Crystal, Symmetry, Case, Theory, Remark, Result
step in which adsorbed CH₃CH₂OH and adsorbed I react to give adsorbed CH₃CH₂O and adsorbed HI on Mo(110), -, -, harmonic transition-state theory on r2SCAN+rVV10//rev-vdW-DF2, the same calculation in rev-vdW-DF2 missed its lab check on barriers, "log10 of the forward rate constant in s⁻¹ (200 °C, per site at unit coverages) 0.2; log10 of the forward rate constant in s⁻¹ (300 °C, per site at unit coverages) 2.3; log10 of the forward rate constant in s⁻¹ (400 °C, per site at unit coverages) 3.9; log10 of the backward rate constant in s⁻¹ (300 °C, per site at unit coverages) 9.4"
"indium gallium oxide (amorphous, 1 In per 1 Ga)", -, "O atom (bonded to 3 Ga; 2.65 Å from the defect) at an O vacancy holding one H (charge +1; as H on metal; the missing O was bonded to 2 In and 2 Ga; nearest metals In at 2.2 Å, Ga at 2.4 Å, Ga at 2.4 Å, In at 2.8 Å and Ga at 3.4 Å)", HSE06 on r2SCAN geometries, such values missed their lab check; a learned potential made the glass, quadrupole coupling C_Q of ¹⁷O 4.53 MHz
a-Al₂O₃ with an OH site density of 7.2 sites/nm², -, "reaction C6H13S* + H* → HexSH at a full inhibitor layer of hexanethiol (bound by HexSH + OH* → C6H13S* + H2O; 4.5 per nm²), surface cell area 1.11 nm²", r2SCAN+rVV10, one patch of a glass that a learned potential made; the slab has a lower form, H-S distance at the transition state (a bond that the reaction forms) 1.65 Å; O-H distance at the transition state (a bond that the reaction breaks) 1.33 Å; S-Al distance at the transition state (a bond that the reaction breaks) 2.32 Å; lower bound on the transition state's imaginary frequency 1118 cm-1; zero-point correction to the activation barrier -0.13 eV
LaF₃ (0001), -, "ligand transfer F* + Sn(acac)2 → acac* + SnF(acac), which hands acac to a top La atom (originally bonded to 9 F), 1.33 nm² supercell", RPBE//r2SCAN+rVV10, not checked against measurements; the ligand ends on another atom, reaction energy (from the separated reactants to the separated products) 0.18 eV; desorption energy of the gaseous product -0.52 eV
gaseous SnMe(NH2)3⁻, -, "doublet, anion of: triamido(methyl)tin", ωB97X-D3(BJ), the ion is at best metastable, lowest Hirshfeld spin population on one amido ligand 0.00; highest Hirshfeld spin population on one amido ligand 0.22
ScF3(100) at its fivefold site, -, "reaction Sc(NMe2)* + F* + HNMe2(g) → Sc(NMe2)2* + HF(g) at a top Sc atom (originally bonded to 5 F), 1.62 nm² cell", ωB97M-V//r2SCAN+rVV10, not checked against measurements; a state may be metastable, reaction energy of the ligand's uptake 1.53 eV
Ge wet-etch step modeled by Ge-Ge cleavage of the Ge(OH)₃-GeH₃ cluster with HF in water, -, "1 M etchant, 3 more waters treated explicitly, associative channel", ωB97M-V/C-PCM//B3LYP-D4, this method missed its lab check; ωB97M-V's barriers for Ge and SiGe are far above those from measured etch rates, "Gibbs energy barrier at 25 °C (largest rise from the reactants or any minimum reached first) 162.5 kJ/mol; log10 of the Eyring rate per bond in s⁻¹ (25 °C, 1 mol/L of etchant) -15.7"
pseudomorphic V/Rh(110), -, -, rev-vdW-DF2, the same calculation in r2SCAN+rVV10 missed its lab check on wetting, "energy per atom to add monolayer 1 from the unstrained bulk metal (negative if it wets) -0.69 eV; energy per atom to add monolayer 2 from the unstrained bulk metal 0.41 eV; energy per atom to add monolayer 3 from the unstrained bulk metal -0.26 eV; change in surface energy from the first monolayer, against the bulk metal -1.07 J/m²; energy per atom to bury the first monolayer under the substrate's top layer -0.45 eV"
antipolar o-Hf₀.₅Zr₀.₅O₂ (Pbca) with 6.25% of cation sites occupied by Al and 6.25% by Ta, -, "relaxed lattice parameters and positions (zero stress), one Hf₁₄Zr₁₄Al₂Ta₂O₆₄ SQS, no configurational averaging", DFT (r2SCAN), not checked against measurements, shortest edge of the pseudocubic cell 4.991 Å; middle edge of the pseudocubic cell 5.055 Å; longest edge of the pseudocubic cell 5.217 Å
amorphous indium gallium zinc oxide with an atomic ratio of In:Ga:Zn = 1:3:6, -, "In atom (with a share of the trapped electrons; neighbours O at 2.14, 2.20, 2.27 and 2.35 Å; nearest metal Zn at 2.58 Å; 3.4 Å from the defect) at an O vacancy holding one H (charge -1; as H on metal; the missing O was bonded to 1 In, 1 Ga and 1 Zn; nearest metals Ga at 2.1 Å, Zn at 2.3 Å, Zn at 3.1 Å, In at 3.4 Å and Zn at 3.5 Å)", HSE06 on r2SCAN geometries, "such values missed their lab check, which had only other elements; a learned potential made the glass; it may ionize in a larger cell; metals trap two of the electrons, and in HSE06 such forms are almost never as stable as charge +1", quadrupole coupling C_Q of ¹¹⁵In 245 MHz; field-gradient asymmetry η 0.41
elementary step HfNCl₂* + H* → HfNCl* + HCl* on Hf/N-terminated HfN(100), -, -, r2SCAN+rVV10//rev-vdW-DF2, "the same calculation in rev-vdW-DF2 missed its lab check; the program warned about an electronic state; freeing the products takes more than this barrier; a much lower path may exist; only an estimate, as no saddle converged; a reactant or product has no intact minimum", activation barrier from the separately adsorbed reactants 3.28 eV
α-cristobalite SiO₂(101) surface with 4.9 Si-CH₃ groups per nm², -, "C atom (in C5H8O2; bonded to H and 2 C) of reacted acetylacetone (enol) (turned into C6H11O2 (with CH3 from the slab, on Si)), coverage = 0.61/nm2", r2SCAN on r2SCAN+rVV10 geometries, other products may be lower, "Bader charge of C (ground state) 0.20 e; Bader charge of C (with the core hole, counting its charge) -1.23 e; adsorbate's gain of Bader electrons with the core hole (which overstates the charge transfer) 0.21"
pristine TiN(100), -, "reaction Ru(PhEt)(Et-chd) → Ru(PhEt)* + Et-chd* (Ru(PhEt)(Et-chd) = (1-ethyl-1,4-cyclohexadiene)(ethylbenzene)ruthenium), surface cell area 1.16 nm²", optB88-vdW//r2SCAN+rVV10, not checked against measurements; other bonds change too, reaction energy (from the separated reactants to the adsorbed products) -2.22 eV
the aqueous cleavage of the Ge-O bond of Ge(OH)3-OGeH3 (a cluster model of GeO2) by water, -, "3 further explicit waters, in pure water, associative path", LC-ωPBE-D3(BJ)/SMD//B3LYP-D4, this method missed its lab check, "Gibbs energy barrier at 25 °C (largest rise from the reactants or any minimum reached first) 67.6 kJ/mol; log10 of the Eyring rate per bond in s⁻¹ (25 °C, in pure water) 0.9"
"e + BiI₃ → I + BiI₂+ + 2e (dissociative ionization, gas phase)", -, -, ωB97M-V//ωB97X-D3(BJ), not checked against measurements, thermochemical threshold energy at 0 K 9.62 eV
HF₂⁻-mediated Ga–O bond scission in the Ga₂O₃ model cluster GaF₂(H₂O)-OGa(OH)₂(H₂O) in water, -, "pathway with the entering group first bound to the metal, at 1 M etchant with 3 more explicit waters", PBE0-D3(BJ)/SMD//B3LYP-D4, "this method missed its lab check; the metal has fewer neighbors than in many solids, so may react far more easily than its film; the metal may hold too few waters; ωB97M-V's barriers on metals are below measured ones; forms with a further bridge, which can be much lower, were left out", "Gibbs energy barrier at 25 °C (largest rise from the reactants or any minimum reached first) 20.0 kJ/mol; log10 of the Eyring rate per bond in s⁻¹ (25 °C, 1 mol/L of etchant) 9.3"
the gas-phase protolysis TiCl4 + N2H4 → Ti(NH2NH)Cl3 + HCl, -, -, transition-state theory with Eckart tunneling on PBE0-D3(BJ)//ωB97X-D3(BJ), the same calculation in ωB97M-V missed its lab check on rates, "log10 of the rate constant in cm³ molecule⁻¹ s⁻¹ (100 °C, high-pressure limit) -14.5; log10 of the rate constant in cm³ molecule⁻¹ s⁻¹ (200 °C, high-pressure limit) -14.4; log10 of the rate constant in cm³ molecule⁻¹ s⁻¹ (300 °C, high-pressure limit) -14.3; log10 of the rate constant in cm³ molecule⁻¹ s⁻¹ (400 °C, high-pressure limit) -14.3"
AlN, P6₃mc, "struck Al lattice atom, wurtzite phase, primary knock-on atom with 4 N nearest neighbors, 192-atom simulation cell, T = 0 K, initial velocity along [0.91 -0.22 -0.69 -1], 48° from the vector to a nearest neighbor, aimed 0.9 Å wide of the N atom 4.3 Å ahead, one 42.8 eV recoil event", r2SCAN molecular dynamics, -, potential energy over the perfect crystal's (at 35.96 fs) 23.41 eV; potential energy over the perfect crystal's (at 55.82 fs) 30.04 eV; potential energy over the perfect crystal's (at 81.74 fs) 28.72 eV; potential energy over the perfect crystal's (at 121.57 fs) 26.58 eV; potential energy over the perfect crystal's (at 182.83 fs) 24.20 eV; potential energy over the perfect crystal's (at 270.62 fs) 20.44 eV
amorphous In-Ga-Zn oxide (In:Ga:Zn = 2:2:1), -, "Zn atom (bonded to 4 O; to 3 O without the defect; 2.51 Å from the defect) at interstitial H (charge -1; as a hydroxyl; nearest metals In at 2.5 Å, Zn at 2.5 Å, In at 2.9 Å, Zn at 3.0 Å and In at 3.2 Å)", DFT (r2SCAN), "not checked against measurements; a learned potential made the glass; metals trap two of the electrons, and in HSE06 such forms are almost never as stable as charge +1; includes a lasting rearrangement of the glass; without the cell's charged background, about 0.2 eV higher per unit of positive charge; with the core hole its sign may differ", initial-state Zn 1s binding-energy shift (relative to its element's mean in the defect-free film) 0.10 eV; initial-state Zn 1s binding-energy shift (relative to the same atom without the defect) -0.37 eV
wurtzite BeO, P63mc, "interstitial F, charge -1, no free-carrier scattering, 1e20 defects/cm³", HSE06 (partly with r2SCAN force constants) + T-matrix and Boltzmann transport, the same calculation in r2SCAN missed its lab check on dopants that give free carriers; the defect's scattering is probably a little low, mean phonon-defect scattering rate (3 THz) 2.4 ns⁻¹; mean phonon-defect scattering rate (4 THz) 8.9 ns⁻¹; mean phonon-defect scattering rate (6 THz) 95 ns⁻¹; mean phonon-defect scattering rate (8 THz) 260 ns⁻¹; mean phonon-defect scattering rate (12 THz) 170 ns⁻¹; mean phonon-defect scattering rate (16 THz) 190 ns⁻¹
"near-interfacial V_O in an amorphous Al₂O₃/In₃GaZn₂O₈ bilayer, both layers amorphous", -, "5.4 Å from interface 1 in a-In₃GaZn₂O₈, coordinated by 3 In and 1 Zn", hybrid DFT (HSE06), one site in one model; one charge is only metastable; the glass itself may hold the carrier; a nearby site is lower; a lower state of another sort isn't counted; a charge may be bound only by the small cell; a lower structure may be missing; this method missed its lab check, transition level above valence band of amorphous In3GaZn2O8 (+2/+1) 2.45 eV; transition level below conduction band of amorphous In3GaZn2O8 (+2/+1) -0.19 eV; transition level above valence band of amorphous Al2O3 (+2/+1) 2.32 eV; transition level below conduction band of amorphous Al2O3 (+2/+1) 3.12 eV
"Hf₀.₅Zr₀.₅O₂:Gd,Ti (antipolar Pbca, Gd = 12.5% of cations, Ti = 6.25% of cations, compensating V_O = 3.12% of O sites)", -, "relaxed lattice parameters and positions (zero stress), one Hf₁₃Zr₁₃Gd₄Ti₂O₆₂ SQS, no configurational averaging", HSE06 on r2SCAN+rVV10 geometries, not checked against measurements; the polar phase is strongly distorted, energy relative to the polar Pca21 phase -2.0 meV per formula unit
CoCl₂ (10-14), -, "top Co atom (originally bonded to 5 Cl) carrying 1 Me2amd (the surface has 1 Cl fewer; Me2amd = N,N'-dimethylacetamidinate), 1.49 nm² supercell", r2SCAN+rVV10, another spin state is close in energy, Bader charge of the Co atom 1.20 e; total Bader charge of the ligands -0.43 e; outward displacement of the Co atom 0.21 Å; length of the Co atom's shortest bond to the surface 2.36 Å; number of the Co atom's remaining bonds to the surface 4
amorphous HfO2 with 6.7 OH per nm², -, "dimethylbis(methylcyclopentadienyl)hafnium adsorbed on a full inhibitor layer of acetic acid (bound by AcOH + OH* → C2H3O2* + H2O; 6.7 per nm²), less one molecule per cell,, 1.19 nm² cell", r2SCAN+rVV10, not checked against measurements; one patch of a glass that a learned potential made, molecular adsorption energy (negative if bound) -0.80 eV